First-principles data

Ti6CoPt [I4/mmm, tetragonal], (001)-plane biaxial strain: -2% by r²SCAN+SOC (remark: doubtful: the average over energy may be far from the value at the Fermi level itself, and can even change the other way) → density of states within about 0.2 eV of the Fermi energy 1.156 states/eV per atom
VSnO2 [R-3m, rhombohedral] by r2SCAN meta-GGA → density of states within about 0.2 eV of the Fermi energy 0.319 states/eV per atom, mean magnitude of the group velocity on the Fermi surface 4.659 10⁵ m/s, spin polarization near the Fermi level 70.38 %, largest atomic spin magnetic moment 1.647 Bohr magnetons
Nb3VAu2 [P1, triclinic] by r2SCAN meta-GGA → density of states within about 0.2 eV of the Fermi energy 0.657 states/eV per atom
CoNiAl2 [Fm-3m] by AM05 → density of states within about 0.2 eV of the Fermi energy 0.766 states/eV per atom, largest atomic spin magnetic moment 0.000 Bohr magnetons
alpha-YC2, under +1.8% shear between [100] and [001] by HSE06 hybrid DFT → density of states within about 0.2 eV of the Fermi energy 0.217 states/eV per atom, mean magnitude of the group velocity on the Fermi surface 10.65 10⁵ m/s, strain energy 0.268 meV atom⁻¹, shearing stress (τ) 0.349 GPa
Mg2Cd3AuCu2 [C222, orthorhombic] by MS-B86bl → density of states within about 0.2 eV of the Fermi energy 0.231 states/eV per atom
W5Al2C3 [R-3m], at 15 GPa by DFT (PBEsol) → density of states within about 0.2 eV of the Fermi energy 0.602 states/eV per atom
AuAgIn2 [P3m1, trigonal], under 4 GPa by TPSS → density of states within about 0.2 eV of the Fermi energy 0.331 states/eV per atom
Sc4PTe4 [I4/m, tetragonal] by DFT (PBEsol) → density of states within about 0.2 eV of the Fermi energy 0.380 states/eV per atom
InTe [Pm-3m] by mBEEF → density of states within about 0.2 eV of the Fermi energy 0.620 states/eV per atom, mean magnitude of the group velocity on the Fermi surface 7.545 10⁵ m/s
Ti2S3Te [P3m1], at 4 GPa by r²SCAN+D3(BJ) → density of states within about 0.2 eV of the Fermi energy 0.312 states/eV per atom
Sr3PtAl2InGe2 [Amm2], on the lattice of Sr3PtAl2InSn2 by r2SCAN meta-GGA → density of states within about 0.2 eV of the Fermi energy 0.430 states/eV per atom